Antimony-site rhodium (site 1 of 2) in trigonal GeSb4Te7 (site fraction 1/12) was studied in r²SCAN+rVV10, where its lattice constant a equals 4.245 Å, its lattice constant c equals 23.74 Å, its mean distance from the doped site to its 6 nearest neighbours equals 2.727 Å and its change in volume per atom equals -1.813 %.
Sc6InAlN8 [Cm] was studied in HSE06, where its theoretical widest gap near the Fermi level equals 1.639 eV and its theoretical gap between filled and empty levels equals 1.639 eV.
Aluminum-site tantalum (site 2 of 3) in FeAl6 [Cmcm] (site fraction 1/24) was studied in r2SCAN, where its substitution energy equals -0.03 eV.
Within r2SCAN, neutral hydrogen at an interstitial site in Ti2Ta2CoAl7 [Imm2] (24 atoms per supercell) is found to have a density of states within about 0.4 eV of the Fermi level of 0.471 states/eV per atom, a spin polarisation near the Fermi level of -5.74 %, a net spin moment of the cell of 2.502 μB and a largest spin moment on one atom of 1.442 μB.
ScNiP(001) surface [Pnma] (3.5 Å slab) was studied in HSE06, where its work function equals 2.66 eV.
CaEuFe4Si4 [Cmmm] was studied in PBEsol+U+SOC, where its net magnetic moment equals 0.89 μB/atom.
PtCo2CuRuAl5 [Cm] was studied in PET-OMat-S (machine-learned potential), where its formation energy equals -0.48 eV/atom.
Within r²SCAN+rVV10, zirconium-site tungsten in C15 ZrCr2 [Fd-3m] (site fraction 1/8) (remark: doubtful: the average over energy may be far from the value at the Fermi level itself, and can even change the other way) is found to have a density of states within about 0.4 eV of the Fermi level of 0.688 states/eV per atom.
Zr3Mn3Ge2Si(10-10) surface [P-62m] (11.3 Å slab) was studied in HSE06, where its theoretical band gap equals 0.00 eV.
HfPt3Se6Te2 [P3m1] was studied in HSE06+D3(BJ), where its density of states within about 0.4 eV of the Fermi level equals 0.177 states/eV per atom.
Within PBEsol, a neutral O interstitial in VZn2Ga [P4/mmm] (32-atom cell, from the pure elements) is found to have a formation energy of -0.60 eV.
Zinc-site indium (site 5 of 5) in Mg2Zn5S6Se [R3m] (site fraction 1/15) was studied in PBEsol, where its substitution energy equals 1.66 eV.
Fr4K2ICl5 [P-3m1] was studied in r2SCAN, where its density equals 4.125 g/cm³, its mean distance to the nearest neighbour equals 3.456 Å, its lattice constant a equals 4.917 Å, its lattice constant c equals 24.50 Å, its mean distance from I to its 6 nearest neighbours equals 3.518 Å and its mean distance from Cl to its 6 nearest neighbours equals 3.497 Å.
Within HSE06, Mg5In6Ga(001) surface [Immm] (13.5 Å slab) (remark: doubtful) is found to have a density of states within about 0.2 eV of the Fermi level of 0.376 states/eV per atom.
Within PBEsol, Cs2CdAsH(100) surface [P21/m] (21.7 Å slab) is found to have an electron affinity of 0.90 eV.
Within HSE06, cadmium-site gadolinium in ilmenite CdSnO3 (site fraction 1/8) is found to have a theoretical widest gap near the Fermi level of 2.709 eV and a theoretical gap between filled and empty levels of 0.000 eV. In experiments on undoped CdSnO3 (ilmenite, R-3), the band gap is 3.07 eV.